Calculated properties

When Sr5Mg2Zn (Pbam) is calculated with r²SCAN, the bulk modulus is 18 GPa.
When Sc8Co2In (Imm2) is calculated with r²SCAN, the largest spin moment within a sphere is 1.17 μB and the best other order less best altermagnet is -9.3 meV per magnetic atom.
We ran r²SCAN+rVV10 shifted to the HSE06 gap on C6H12N2O4 (P21) and found that its onset of direct absorption at 1 per μm is 6.22 eV, its calculated onset above band gap is 0.00 eV, its onset of direct absorption at 10 per μm is 6.28 eV, its direct absorption at 589 nm is 0.00 per μm and its efficiency of an ideal solar cell 0.5 μm thick by direct absorption is 0.0 %.
We ran r²SCAN+U on CuAt2O6 (P21) and found that its mean Bader charge (Cu) is 1.29 e, its mean Bader charge (At) is 2.77 e and its mean Bader charge (O) is -1.14 e.
When PdPtF6 (R-3) is calculated with r²SCAN, the mean spins with what they induce (Pd) is 2 μB.
When Ca[B(OH)4]2·2H2O (P2/c) is calculated with r²SCAN+rVV10, the electron density of states mass is 0.55 m_e, the effective density of conduction states at 300 K is 1e+19 per cm³, the distance to the next conduction band is 2.01 eV, the hole mass is 4.5 m_e, the hole density of states mass is 5.1 m_e and the effective density of valence states at 300 K is 2.9e+20 per cm³.
When Ca2Pd5As2 (P4/mmm) is calculated with r²SCAN, the mean Bader charge (Ca) is 1.41 e, the mean Bader charge (Pd) is -0.46 e and the mean Bader charge (As) is -0.27 e.
We ran r²SCAN+rVV10 on C34H30N2NiO12 (P-1) and found that its site moments (N) is 0.04 μB and its site moments (Ni) is 1.66 μB.
When C12H12N2O4 (P-1) is calculated with r²SCAN+rVV10 shifted to the HSE06 gap, the refractive index at 589 nm (at 15° from a) is 1.56, the refractive index at 589 nm (at 53° from b) is 1.83 and the refractive index at 589 nm (at 37° from c) is 1.94.
We ran r²SCAN on NaEu3(SO4)4 (Pm) and found that its mean Bader basin volume (Na) is 9.3 Å³, its mean Bader basin volume (Eu) is 16.9 Å³, its mean Bader basin volume (S) is 3.3 Å³ and its mean Bader basin volume (O) is 13.9 Å³.
When La4FeZn3 (P4/mmm) is calculated with r²SCAN, the site moments (Fe) is 3.00 μB.
When RbDy(SeO4)2 (P-3) is calculated with r²SCAN, the mean Bader charge (Rb) is 0.91 e, the mean Bader charge (Dy) is 2.33 e, the mean Bader charge (Se) is 3.02 e and the mean Bader charge (O) is -1.16 e.